Computed values

Compound & Space group & System & Theory & Result & measured \\
\hline
triclinic Li₂ZnTiH₈ & P-1, no. 2 & uniaxial strain ∥ [001]: +1.5% & PBEsol & a-axis lattice constant 5.310 angstrom; b-axis lattice constant 5.715 angstrom; length of lattice vector c 7.353 angstrom; ρ 2.260 g/cm³; average nearest-neighbour interatomic distance 1.751 angstrom; shortest H nearest-neighbour distance 1.575 angstrom & - \\
rhombohedral nickel trialuminide & R-3m, no. 166 & uniaxial strain ∥ [0001]: +0.75% & PBE & a-axis lattice constant 2.855 angstrom; length of lattice vector c 24.82 angstrom; ρ 3.969 g/cm³; average nearest-neighbour interatomic distance 2.561 angstrom; shortest Al nearest-neighbour distance 2.473 angstrom; maximum first-shell Al–neighbour separation r_max 2.855 angstrom & unstrained NiAl3 (Pnma): density 3.957 g/cm³ (X-ray) \\